Relaxed structures from a DFT study of Cu on Zn's site next to N on O's site in ZnO (P63mc)

They can include metastable forms, forms that only their symmetry keeps from distorting, and reference structures, such as a clean host or a free molecule. Many lattices were held, and may come from another functional. Learned potentials proposed many of the starting structures, and made any amorphous part.

A supercell with the defect (1 Cu, 1 N, 69 O and 69 Zn atoms, charge -1, net moment 1 μB), relaxed in HSE06:
140
Lattice="0 11.2078 -5.2115 8.0885 -8.4059 -5.2115 -8.0885 -8.4059 -5.2115" pbc="T T T"
O 0 -9.337 -13.663
O 0 -3.735 -13.666
Zn 0 -7.469 -13.025
Zn -1.616 -4.672 -13.028
Zn 1.615 -4.672 -13.026
Zn -3.229 -1.866 -13.025
Zn 0 -1.868 -13.023
Zn 3.229 -1.866 -13.025
O 0 -13.076 -11.054
O -1.613 -10.272 -11.053
O 1.613 -10.272 -11.053
O -3.235 -7.478 -11.05
O 0 -7.473 -11.05
O 3.236 -7.479 -11.05
O -1.66 -4.695 -11.077
O 1.659 -4.696 -11.074
O -0.001 -1.818 -11.071
O -4.856 0.93 -11.054
O 4.856 0.93 -11.055
O -3.236 -1.865 -11.049
O 3.235 -1.865 -11.049
O -1.624 0.941 -11.046
O 1.624 0.941 -11.046
Zn 0 -14.944 -10.427
Zn -1.615 -12.138 -10.424
Zn 1.614 -12.138 -10.424
Zn 0 -9.333 -10.416
Zn -1.615 -6.525 -10.409
Zn 1.615 -6.527 -10.408
Zn -3.22 -3.738 -10.412
Cu 0.003 -3.736 -10.374
Zn 3.221 -3.737 -10.411
Zn -4.851 -0.938 -10.424
Zn -1.609 -0.94 -10.407
Zn 1.607 -0.94 -10.408
Zn 4.85 -0.938 -10.424
Zn -6.475 1.864 -10.433
Zn -3.24 1.864 -10.418
Zn 0 1.865 -10.424
Zn 3.24 1.864 -10.418
Zn 6.474 1.863 -10.434
O -1.618 -12.137 -8.45
O 1.617 -12.137 -8.45
N 0.002 -3.733 -8.502
O -6.475 1.864 -8.458
O 6.474 1.863 -8.459
O -4.859 4.676 -8.452
O 4.858 4.677 -8.453
O -3.239 -9.35 -8.444
O 3.239 -9.351 -8.445
O 0 -9.34 -8.44
O -1.641 -6.568 -8.437
O 1.641 -6.568 -8.437
O -4.862 -6.543 -8.445
O 4.862 -6.543 -8.445
O -6.48 -3.732 -8.448
O -3.271 -3.739 -8.439
O 3.272 -3.739 -8.439
O 6.48 -3.732 -8.448
O -4.855 -0.932 -8.445
O -1.633 -0.895 -8.434
O 1.633 -0.894 -8.435
O 4.855 -0.932 -8.446
O -3.246 1.88 -8.44
O 0 1.883 -8.442
O 3.246 1.881 -8.44
O -1.622 4.67 -8.449
O 1.622 4.67 -8.449
Zn -1.565 -4.639 -7.866
Zn 1.567 -4.64 -7.864
Zn 0.001 -1.924 -7.865
Zn -4.855 -10.281 -7.824
Zn -1.616 -10.273 -7.81
Zn 1.616 -10.273 -7.81
Zn 4.855 -10.281 -7.824
Zn -3.244 -7.479 -7.815
Zn 0 -7.453 -7.822
Zn 3.245 -7.479 -7.815
Zn -4.861 -4.674 -7.819
Zn 4.862 -4.674 -7.819
Zn -6.47 -1.865 -7.82
Zn -3.221 -1.875 -7.827
Zn 3.221 -1.875 -7.827
Zn 6.469 -1.865 -7.821
Zn -4.858 0.934 -7.815
Zn 4.858 0.935 -7.815
Zn -1.62 0.951 -7.813
Zn 1.62 0.951 -7.813
Zn -3.244 3.747 -7.816
Zn 0 3.748 -7.824
Zn 3.244 3.747 -7.815
Zn -1.616 6.541 -7.838
Zn 1.615 6.541 -7.838
O -1.617 6.543 -5.851
O 1.616 6.542 -5.851
O 0 9.336 -5.86
O -6.475 -7.476 -5.846
O -3.246 -7.478 -5.834
O 0 -7.475 -5.836
O 3.246 -7.479 -5.835
O 6.475 -7.476 -5.846
O -4.865 -4.672 -5.838
O -1.634 -4.68 -5.84
O 1.635 -4.68 -5.838
O 4.865 -4.672 -5.839
O -3.24 -1.868 -5.84
O 3.24 -1.868 -5.84
O 0 -1.849 -5.838
O -1.621 0.947 -5.831
O 1.621 0.947 -5.831
O -3.231 3.743 -5.839
O 0 3.744 -5.842
O 3.231 3.743 -5.839
Zn 0 -3.737 -5.27
Zn -4.859 -6.538 -5.215
Zn -1.621 -6.537 -5.226
Zn 1.622 -6.537 -5.226
Zn 4.858 -6.538 -5.216
Zn -3.236 -3.741 -5.227
Zn 3.236 -3.741 -5.226
Zn -4.854 -0.935 -5.212
Zn -1.617 -0.932 -5.231
Zn 1.617 -0.932 -5.231
Zn 4.854 -0.935 -5.212
Zn -3.246 1.876 -5.214
Zn 0 1.875 -5.215
Zn 3.246 1.876 -5.214
Zn -1.62 4.676 -5.216
Zn 1.62 4.676 -5.216
Zn 0 7.473 -5.22
O 0 -3.74 -3.262
O -3.241 -3.74 -3.239
O 3.241 -3.739 -3.238
O -1.62 -0.937 -3.241
O 1.62 -0.937 -3.241
O 0 1.869 -3.234
Zn 0 -1.878 -2.633
Zn -1.614 0.927 -2.615
Zn 1.615 0.927 -2.614
Zn 0 3.736 -2.609
